{"compound": "reduced-density amorphous InGaZnO₄ (ρ = 5.24 g cm⁻³)", "system": "O atom (bonded to 1 Ga and 2 Zn at 1.86 to 1.96 Å), sample 3, generated by quenching, no defect introduced", "method": "DFT (r2SCAN)", "remark": "such values missed their lab check; a learned potential made the glass", "¹⁷O quadrupolar coupling constant C_Q [MHz]": 4.42, "electric field gradient asymmetry parameter": 0.31}